DFT results

Crystal  Symmetry  Case  Theory  Remark  Mean radial shift ⟨Δr⟩ of the defect's first neighbours (negative if inward) [Å]  Maximum host-atom displacement [Å]
WB  C2/c, no. 15  neutral W vacancy (V_W), supercell size: 32 atoms  DFT-r2SCAN  -  -0.065  0.117
TaSiC₂  P3m1, no. 156  neutral Si vacancy (V_Si) (site 4 of 4), supercell size: 48 atoms  DFT-PBEsol  -  0.287  0.337
trirutile Fe₂TeO₆  -  neutral O vacancy (V_O) (site 1 of 2), supercell size: 36 atoms  DFT-PBE  not the ground state  0.081  0.237
FeNbSe₄  P6̄m2, no. 187  neutral Fe vacancy (V_Fe), supercell size: 24 atoms  PBE+D3(BJ)  doubtful  -0.174  0.305
MnZn₄Te₅  Cm, no. 8  neutral Mn antisite on the Te site (Mn_Te) (site 3 of 5), supercell size: 30 atoms  DFT-PBE  -  -0.129  2.128
TiNbMo2  C2/m  neutral Ti-on-Mo antisite, 32-atom cell  DFT-PBE  -  0.010  0.101
Pt3S2Se4  C2/m  neutral S vacancy, 27-atom cell  DFT-PBEsol  -  0.020  0.116
LaSi₂TaO₈  I4̄m2, no. 119  neutral La vacancy (V_La), supercell size: 48 atoms  DFT-r2SCAN  -  -0.034  0.167
ordered Cd₀.₂₅Hg₀.₇₅Te  Pmm2, no. 25  neutral Cd antisite on the Hg site (Cd_Hg) (site 1 of 4), supercell size: 32 atoms  DFT-PBEsol  -  -0.006  0.011
VNbO4  P21/c  neutral Nb vacancy, 36-atom cell  DFT-PBEsol  -  0.161  0.247
Si₂GeN₄  P2₁/m, no. 11  neutral N vacancy (V_N) (site 4 of 4), supercell size: 28 atoms  DFT (LDA)  -  -0.104  0.225
YScInN₃  P3m1, no. 156  neutral Sc antisite on the In site (Sc_In), supercell size: 24 atoms  DFT (LDA)  -  -0.046  0.057
γ-Co₂SiO₄  -  neutral Co vacancy (V_Co), supercell size: 28 atoms  DFT-PBE  -  0.067  0.121
ordered Si₀.₁₂₅Ge₀.₈₇₅  Cm, no. 8  neutral Si vacancy (V_Si), supercell size: 32 atoms  DFT-PBE  -  -0.099  0.413
GeSi2C2Sn  P3m1  neutral C vacancy (next to 3 Si and 1 Sn), 24-atom cell  DFT-PBEsol  -  -0.127  0.641
ordered In₀.₅Ga₀.₅Sb  P4̄m2, no. 115  neutral Sb vacancy (V_Sb) (next to 2 Ga and 2 In), supercell size: 24 atoms  DFT-PBE  -  -0.026  1.007
Sr3ZrTi2O9  P-3m1  neutral Ti vacancy, 30-atom cell  DFT (LDA)  -  0.058  0.311
YOCl  P4/nmm  neutral O vacancy, 24-atom cell  DFT (LDA)  -  0.032  0.042
TiTaAl6  Cmmm  neutral Ti vacancy, 32-atom cell  DFT-PBEsol  -  -0.002  0.124
2H-MoSe₂  -  neutral Se vacancy (V_Se), supercell size: 24 atoms  PBE+D3(BJ)  -  -0.046  0.056
PbCdSe2  R-3m  neutral Pb vacancy, 28-atom cell  DFT-PBEsol  -  0.068  0.100
ordered ZnS₀.₆Se₀.₄  Cm, no. 8  neutral Zn vacancy (V_Zn) (site 4 of 5), supercell size: 30 atoms  DFT-PBEsol  -  -0.073  0.226
ordered Zr₀.₅Ti₀.₅O₂  Pmc2₁, no. 26  neutral O vacancy (V_O) (next to 2 Ti and 1 Zr), supercell size: 24 atoms  DFT-PBEsol  -  0.035  0.210
In₂AlN₃  P3m1, no. 156  neutral N vacancy (V_N) (next to 3 Al and 1 In), supercell size: 24 atoms  DFT-r2SCAN  -  0.043  0.326
W2C  P-31m  neutral C vacancy (site 1 of 2), 27-atom cell  DFT-r2SCAN  -  -0.046  0.052
BN  P6̄m2, no. 187  neutral N vacancy (V_N) (site 2 of 2), -3% biaxial strain in the (0001) plane, 36-atom supercell  rev-vdW-DF2  -  -0.151  0.151
CrO3  Ama2  neutral O vacancy (site 2 of 3), 32-atom cell  r²SCAN+rVV10  -  1.147  1.148
CSi5N8  I-4  neutral Si vacancy (site 2 of 2), 56-atom cell  DFT-PBEsol  -  0.002  0.086
hexagonal MoTe₂  -  neutral Mo vacancy (V_Mo), supercell size: 24 atoms  rev-vdW-DF2  -  -0.069  0.083
LaGaSc2O6  R3  neutral Sc vacancy (site 1 of 2), 40-atom cell  DFT-PBE  -  0.168  0.468
Nb₂Ti₂CN₃  Cmmm, no. 65  neutral N vacancy (V_N) (next to 2 Nb and 4 Ti), supercell size: 32 atoms  DFT-PBEsol  -  0.053  0.069
Ag5HgSbO6  P-31c  neutral Sb-on-Ag antisite (3-fold site), 26-atom cell  DFT-r2SCAN  -  -0.011  0.599